At the r2SCAN level, Ru_{i} in cubic SrTiO3 (space group Pm-3m) (remark: the spin is unsure; a lower state may be missing) shows a Ru site-projected magnetic moment inside the PAW augmentation sphere, defect charge +1 of 0.87 μB.